{"formula": "BiSbSeTe2", "sg": "Cm", "case": "two-dimensional crystal, layer count 2", "xc": "r2SCAN+D3(BJ)", "⟨dNN⟩ [Å]": 2.959, "vertical distance between the top and bottom atoms [Å]": 17.57, "mean layer spacing [Å]": 10.19}
{"formula": "CsPtF6", "case": "(11-20) film, about 8 Å thick (on the ordered crystal's own axes), with Br for the outermost F", "xc": "PBEsol", "⟨dNN⟩ [Å]": 2.177, "vertical distance between the top and bottom atoms [Å]": 8.313, "nearest-neighbour separation between a substitutional atom and the host film [Å]": 2.382}
{"formula": "FePd2Zn (110) surface", "sg": "P4/mmm", "case": "t_film = 7.8 Å", "xc": "PBEsol", "⟨dNN⟩ [Å]": 2.560, "height difference between the highest and lowest nuclei in the film [Å]": 6.154, "shortest interatomic distance [Å]": 2.498}
{"formula": "Au3Pd4Sn (100) surface", "sg": "I4/mmm", "case": "t_film = 4.2 Å", "xc": "r²SCAN", "⟨dNN⟩ [Å]": 2.710, "height difference between the highest and lowest nuclei in the film [Å]": 2.733, "shortest interatomic distance [Å]": 2.671}